At the SevenNet-0 (machine-learned potential) level, Sr2BiTaO6 in Amm2, no. 38 (+1% isotropic strain within the (010) plane) shows a strain energy per atom of 0.808 meV per atom and a half-trace of the in-plane stress tensor (compression negative) of 0.721 GPa.
At the HSE06 level, LaScBi2O6 in R3 shows a theoretical lowest direct band-gap energy E_dir of 4.218 eV.
According to PET-OMat-S (machine-learned potential), B2NP in R3m, no. 160 has a heat of formation of -0.3 eV atom⁻¹.
According to PET-OMAD-S+D3(BJ) (machine-learned potential), Ba3AlAs3 in Cmce, no. 64 (+1.5% isotropic strain within the (001) plane) has a strain energy per atom of 3.815 meV per atom and a half-trace of the in-plane stress tensor (compression negative) of 1.287 GPa.
According to LDA, AlGaSe2Te in R3m, no. 160 (in the SbGaSe2Te lattice) has a DOS at the Fermi level of 0.361 states/eV per atom.
According to PBE, a sheet of ScVTe10 (-0.8% biaxial strain in its plane) has a magnetization M of 0.1 μ_B/atom.
At the PBEsol level, Ni2Al in P-3m1, no. 164 shows a density of electronic states g(E) within roughly 0.2 eV on either side of the Fermi level of 0.568 states/eV per atom.
At the PBE level, cubic strontium titanate in Pm-3m, no. 221 ((111) in-plane biaxial strain of -4.5%, no out-of-plane cell relaxation) shows a theoretical energy band gap of 1.8 eV. Experimentally, unstrained SrTiO3 (Pm-3m) has a band gap of 3.2 eV (bulk).